Calculated properties

r²SCAN+rVV10 predicts that Rb2LiGeI5 in Cmc2_1 has an energy of formation of -1.17 eV per atom.